{"compound": "tetragonal BaMg2NiGa", "space_group": "P4/mmm, tetragonal", "method": "r2SCAN", "Re(ε) at 633 nm": 13, "imaginary dielectric function ε_2(633 nm)": 18}
{"compound": "CaHg2TeO6", "space_group": "R-3", "method": "r2SCAN", "conduction-band effective mass parallel to the ab plane [m₀]": 0.30, "c-axis electron effective mass [m₀]": 0.40}
{"compound": "monoclinic NbOICl2", "space_group": "C2, monoclinic", "method": "r²SCAN+rVV10", "calculated smallest same-k valence-to-conduction gap with SOC [eV]": 1.49}
{"compound": "CaMgTi2O6", "space_group": "C2/c", "method": "r2SCAN", "C44 [GPa]": 40.9, "C55 [GPa]": 21.3, "C66 [GPa]": 41.3, "C15 [GPa]": 33.1, "C25 [GPa]": 14.4, "C35 [GPa]": 10.7}
{"compound": "tetragonal Y3Ag2Au", "space_group": "P4/mmm, tetragonal", "method": "r2SCAN", "mean Bader charge on yttrium atoms [e]": 1.64, "mean Bader charge on silver atoms [e]": -1.54, "mean Bader charge on gold atoms [e]": -1.85}
{"compound": "Lu2SeS2", "space_group": "Immm", "method": "HSE06", "calculated direct gap E_g^dir [eV]": 3.22, "calculated E_g (with SOC) [eV]": 2.53}
{"compound": "Sr2UN3", "space_group": "Fddd", "method": "r2SCAN", "electron effective mass along the a axis [m₀]": 0.70, "c-axis electron effective mass [m₀]": 0.91, "electron effective mass along the b axis [m₀]": 1.1}
{"compound": "orthorhombic AgSeF5", "space_group": "Pnma, orthorhombic", "method": "r²SCAN+rVV10", "nearest-neighbour bond length d(Se–F) [Å]": 1.75, "nearest-neighbour bond length d(Ag–F) [Å]": 2.50}